Compound & Space group & Case & Functional & Remark & Result \\
\hline
Hf$_2$Zr$_2$Si$_4$Se$_3$S & Cm, no. 8 & Ga on the Si site (GaSi), 1-in-16 replacement & LDA & doubtful: it includes the strain energy of another functional's geometry & substitution energy 0.8 eV \\
actinium nitride (AcN) & P6$_3$mc, no. 186 & Si on the N site (SiN), x_Si = 8.33% & PBEsol & doubtful: a missing or small moment may come from starting with too little spin, or none & density of states within about 0.4 eV of the Fermi level 0.381 states/eV per atom \\
Hf$_2$TiSnO$_8$ & Immm, no. 71 & - & r²SCAN & doubtful: it includes the strain energy of another functional's geometry & energy of mixing from HfTiO4 and HfSnO4 in the Cmmm structure 15.19 meV/atom \\
HfSeTe & P2/m & sheet, 2 layers & LAK & - & work function 4.8 eV \\
In$_2$GaAlSeS$_5$ & P1, no. 1 & - & PBE & - & formation energy -0.6 eV/atom \\
MgAl$_2$N$_2$(11$\bar{2}$0) & R$\bar{3}$m, no. 166 & film 9.1 angstroms in thickness & SCAN & - & electron affinity 3.1 eV \\
MoRe$_3$S$_4$Te$_4$ & R3m, no. 160 & - & r²SCAN & doubtful & density of states within about 0.4 eV of the Fermi level 0.252 states/eV per atom \\
tungsten mononitride (WN) & P6$_3$/mmc, no. 194 & Mn on the W site (MnW) (site 1 of 2), 1-in-16 replacement & PBEsol & - & lattice constant a 2.827 Å; lattice constant c 11.49 Å; mean distance from the doped site to its 6 nearest neighbours 2.165 Å; change in volume per atom -0.730 % \\
ZrPtSi$_2$(100) & Pmn2$_1$, no. 31 & film 4.1 angstroms in thickness & PBE & - & mean distance to the nearest neighbour 2.518 Å; distance between the film's outermost nuclei 2.323 Å; shortest distance between two atoms 2.433 Å \\
HfZrS$_2$Se$_2$ & - & ultrathin sheet & PBE & - & lattice constant a 3.731 Å; lattice constant b 6.451 Å; mean distance to the nearest neighbour 2.601 Å; height between the outermost atoms 3.236 Å; mean distance from Se to its 3 nearest neighbours 2.693 Å \\
L12 Pt$_3$Mn(111) & Pm$\bar{3}$m, no. 221 & film 11.3 angstroms in thickness & WC & - & net magnetic moment 1.1 μB/atom \\
copper (Cu) & - & (111) thin film, thickness of about 8 Å, with substitution of the outermost Cu by Au & LDA & - & computed band gap 0.0 eV \\
TiVO$_4$(010) & Cmmm, no. 65 & film 9.8 angstroms in thickness & RPBE & - & density of states within about 0.2 eV of the Fermi level 0.332 states/eV per atom; spin polarisation near the Fermi level 99.95 %; largest spin moment on one atom 1.337 μB \\
hafnium dioxide (HfO$_2$) & - & (001) thin film, thickness of about 13 Å, with substitution of the outermost O by Se & PBE & - & mean distance to the nearest neighbour 2.131 Å; height between the outermost atoms 13.70 Å; distance from a replaced site to the nearest atom of the rest of the film 2.533 Å \\
InGaS2 & P-3m1 & sheet, 1 layer & HSE06@PBE & - & computed band gap 2.8 eV \\
Cd$_3$S$_2$Te & P3m1, no. 156 & neutral O in an interstitial position (O$_\text{i}$), -3% biaxial strain in the (0001) plane of the ordered structure, 24-atom supercell, referenced to the pure elements & revTPSS & doubtful: it includes the strain energy of another functional's geometry & formation energy 1.1 eV \\